## Ni3Pd3AgBi (Amm2)
HSE06 results
D(E) averaged from about 0.4 eV below to about 0.4 eV above EF: 0.304 states/eV per atom
spin polarization ratio near the Fermi energy: -5.17 %
largest local spin magnetic moment μ_spin: 1.019 Bohr magnetons

## Sc3RuPd2(110) surface (P4/mmm), 9.1 Å thick film
PET-OMAD-S (machine-learned potential) results
E_surf: 1.55 J/m^2

## Ta2VO6 (P-31m), neutral H interstitial, 27-atom cell, from the pure elements
TM results
remark: doubtful: the cell isn't fully relaxed
E_f: 0.73 eV

## Ir5Rh4(100) surface (I4/mmm), 8.1 Å thick film
HISS results
vacuum work function: 4.37 eV

## KRhSe2(10-10) surface (P-3m1), 9.9 Å thick film
HSEsol results
computed bandgap: 1.17 eV

## Cr2MoAu12 (I4/m)
r2SCAN results
net spin moment: 0.68 Bohr magnetons per atom

## In3SnBi(100) surface (C2/m), 11.4 Å thick film
PBEsol results
D(E) averaged from about 0.2 eV below to about 0.2 eV above EF: 0.444 states/eV per atom

## CsLiMgS2 (I-4m2)
PBEsol results
electron effective mass: 0.46 m_e

## Tl2TeCl2Br4(001) surface (C2/m), 12.1 Å thick film
PBEsol results
computed bandgap: 2.05 eV

## NiAl2(100) surface (I4/mmm), 4.0 Å thick film
HSE03 results
D(E) averaged from about 0.2 eV below to about 0.2 eV above EF: 0.524 states/eV per atom

## WMoS2Te2, neutral W vacancy in a sheet, 36-atom supercell
PBEsol results
remark: doubtful
CBM depth below vacuum: 4.23 eV

## Cd7SSe2Te4 (Cm), neutral Cd vacancy (site 4 of 7), 28-atom supercell
SCAN0 results
computed energy gap between occupied and unoccupied states: 0.000 eV

## Fe5CoNi4 (P4/mmm), (110) surface, 7.0 Å film
MEAM (force field) results
E_surf: 2.11 J/m^2

## TiNbCo6 (P-6m2), neutral Co vacancy (site 1 of 2), 24-atom cell
PBEsol results
average displacement of first-nearest-neighbor atoms away from the defect site: -0.010 Å
largest displacement of a host atom: 0.096 Å

## BaSiP2O8 (C2/m), Mo substituting for Si, 1 in 4
DD-r2SCANH results
computed energy gap between occupied and unoccupied states: 4.489 eV
net magnetic moment of the simulation cell (spin only): 2 Bohr magnetons
largest local spin magnetic moment μ_spin: 1.738 Bohr magnetons

## Ca2Pd3Zn (R-3m), neutral Zn vacancy, 24-atom cell, from the pure elements
SevenNet-l3i5 (machine-learned potential) results
E_f: 1.54 eV

## Ag2AsS3 (Imm2), (010) surface, 17.1 Å film
HSE06 results
vacuum work function: 5.78 eV

## Nb4Mo (I4/m), (110) surface, 10.3 Å film
r2SCAN results
E_surf: 2.53 J/m^2

## zinc-blende BeSe (F-43m), substitutional I impurity at the Se site, with 12.5% iodine
HSE06 results
computed largest gap near EF: 2.208 eV
computed energy gap between occupied and unoccupied states: 0.000 eV
lab value: undoped BeSe (adamantine, F-43m): band gap 4.3 eV (300 K)

## Hf3SiC (Cmcm), neutral Si vacancy, 30-atom cell
r2SCAN results
average displacement of first-nearest-neighbor atoms away from the defect site: -0.001 Å
largest displacement of a host atom: 0.101 Å

## Ba4AsSe2 (Cmcm)
HSE06 results
D(E) averaged from about 0.4 eV below to about 0.4 eV above EF: 0.510 states/eV per atom

## ZrBrCl (P21/m)
PET-OMat-S+D3(BJ) (machine-learned potential) results
polycrystalline shear modulus in the Voigt-Reuss-Hill approximation: 22.30 GPa
Young's modulus (Voigt–Reuss–Hill average): 55.37 GPa
isotropic Poisson ratio (VRH): 0.241

## BaTiO3 (C2/m)
HSE06 results
ΔEf: -3.16 eV atom⁻¹
lab value: BaTiO3 (P4mm): formation enthalpy -1659.8 kJ/mol, or -3.4405 eV/atom (298 K)

## Hf4P5 (I4/m)
PET-MAD-S 1.6 (machine-learned potential) results
incompressibility: 107 GPa

## OsGe (P2_13)
TM results
electron effective mass: 3.55 m_e

## SrCaSn (Pnma)
r2SCAN results
ΔEf: -0.81 eV atom⁻¹

## Ag2Cu3(001) surface (I4/mmm), 8.7 Å thick film
vdW-DF-cx results
remark: doubtful
vacuum work function: 4.32 eV

## NiAlS2(110) surface (I-42d), 7.3 Å thick film
mBEEF results
largest local spin magnetic moment μ_spin: 1.028 Bohr magnetons

## CoPt6In (Pmmm), substitutional Fe impurity at the Co site, site fraction 1/4
PBEsol results
substitution energy: -0.69 eV

## Zr3Ni4BiAsSb2 (I222)
PBEsol results
electron effective mass: 0.44 m_e

## SrMg2Ag4(100) surface (I4/mmm), 7.2 Å thick film
HISS results
vacuum work function: 3.84 eV

## CoAuCuSn3(10-10) surface (P-3m1), 3.5 Å thick film
HSE06 results
D(E) averaged from about 0.2 eV below to about 0.2 eV above EF: 0.401 states/eV per atom